1. Zr₆ZnSb (Fm3̄m): r2SCAN+rVV10 total magnetic moment per atom 0.00 Bohr magnetons per atom
2. Ti₃WC₄ (Cmmm): r²SCAN total magnetic moment per atom 0.00 Bohr magnetons per atom
3. NbGeAs (P4/nmm): revTPSS total magnetic moment per atom 0.00 Bohr magnetons per atom
4. Na₆Ag₄Mg₅Si₅O₂₀ (Pc): r2SCAN+rVV10 total magnetic moment per atom 0.00 Bohr magnetons per atom